Calculated properties

| Formula | Symmetry | Case | Theory | Calculated energy band gap [eV] |
|---|---|---|---|---|
| yttrium monoantimonide | Pm$\bar{3}$m | cell parameters taken from LaSb | HSEsol | 0.00 |